Task: estimate the r2SCAN result for a Cr interstitial defect in hexagonal vanadium nitride VN in P-6m2.
Answer: Bader charge on Cr 0.41 e, local magnetic moment on Cr 0 Bohr magnetons, relaxation volume ΔV_rel 17.3 Å3, shortest chromium-nitrogen distance 1.65 Å and shortest chromium-vanadium distance 2.12 Å

Task: estimate the r2SCAN result for a Cr interstitial defect in hexagonal Ti3SiC2 in P6_3/mmc.
Answer: Bader charge on Cr -0.25 e, local magnetic moment on Cr 0.92 Bohr magnetons, relaxation volume ΔV_rel 10.8 Å3, shortest chromium-silicon distance 2.24 Å and shortest chromium-titanium distance 2.52 Å